Simulation summary

At the r²SCAN level, the recoil ejection of H from the surface of H/Si(111) at 1 ML on top Si sites, with an excess of 6.9 H per nm² (kick along the outward normal to the H atom, which has 1 H-Si bond to the surface and is outermost, 1.15 nm² cell at 0 K) shows a bond length d_H–Si to the substrate before the impulse of 1.48 Å and a net atomic charge from Bader analysis of the H atom about to be kicked of -0.62 e.